Computed values

crystal & case & theory & remark & electric quadrupole coupling constant C_Q of the O-17 nucleus [MHz] & quadrupole asymmetry parameter η \\
\hline
a-In–Ga–Zn–O with cation ratio In:Ga:Zn = 2:1:1 & O atom (bonded to 2 In, 1 Ga and 1 Zn; 3.38 Å from the defect) at an O vacancy (charge +2; the missing O was bonded to 2 In, 1 Ga and 1 Zn; nearest metals Zn at 2.2 Å, Ga at 2.4 Å, In at 2.4 Å, In at 2.6 Å and Zn at 3.5 Å) & DFT-r2SCAN & such values missed their lab check; a learned potential made the glass & -2.36 & 0.52 \\